Computed values

(101) surface of α-cristobalite SiO₂ with 4.9 OCH₃ groups per nm², band of the Si-O stretch of O bonded to C and Si (mixed with the motion of the slab's own bonds; O-C stretch of CH3 bonded to O; 8 modes per cell), in-plane cell area of 1.6 nm² by rev-vdW-DF2 (remark: such values missed their lab check in r2SCAN+rVV10; less sure, as it couples to atoms that were held) -> intensity-weighted harmonic frequency ΣI_iω_i/ΣI_i 806 cm^-1
diamond cubic Si in Fd-3m, interstitial Fe next to interstitial H, charge +1, Cs symmetry, local vibrational mode: the 2nd highest of 2, mainly a stretch of Si-H by RPBE at r²SCAN's lattice -> harmonic wavenumber for a supercell of 64 lattice sites with single-k-point sampling 1297 cm^-1
α-alumina in R-3c, complex of C incorporated on the Al sublattice and Cl incorporated on the O sublattice, charge +2, C1 symmetry, local vibrational mode: the 2nd highest of 3 by HSE06 at r²SCAN's lattice (remark: its lab check passed, but had no case like this) -> vibrational frequency in the harmonic approximation 1476 cm^-1
baddeleyite-type hafnium oxide, complex of Si incorporated on the Hf sublattice and F at an interstitial site, charge -1, C1 symmetry, local vibrational mode: the 3rd highest of 4 by HSE06 at r²SCAN's lattice (remark: its lab check passed, but had no case like this) -> vibrational frequency in the harmonic approximation 978 cm^-1
diamond-cubic germanium, complex of a substitutional P impurity and H at an interstitial site, at the measured lattice, charge 0, C3v symmetry, local vibrational mode: the 3rd highest of 4, 2-fold degenerate by HSE (remark: the structure may be metastable in r2SCAN) -> harmonic wavenumber for a supercell of 64 lattice sites with single-k-point sampling 342 cm^-1
β-Si₃N₄(0001) with NH₂ and NH coverages of 6.0 and 6.0 nm⁻², band of the rock of NH2 bonded to Si (the higher in wavenumber of 2 such; 4 modes per cell) at the reacting site after the step N-H* + MoCl5 → N-MoCl4* + HCl, in-plane cell area of 1.5 nm² by r²SCAN+rVV10 (remark: such values missed their lab check in r2SCAN+rVV10; the product may have lower forms) -> intensity-weighted harmonic frequency ΣI_iω_i/ΣI_i 899 cm^-1, vibrational wavenumber in the harmonic approximation with hydrogen exchanged for deuterium 723 cm^-1